DFT results

[r²SCAN] BaMg₂PtGa (#123): magnetic moment = 0.18 Bohr magnetons per atom
[r²SCAN] Mn23C6 (Fm-3m): magnetic moment = 0.29 Bohr magnetons per atom